Compound, Symmetry, Functional, Mean atomic volume [Å^3/atom]
Sr5La2Pd17 intermetallic, P3m1, DFT (r2SCAN), 19.7
K8Bi7SbO24, R3, hybrid DFT (HSE06), 16.9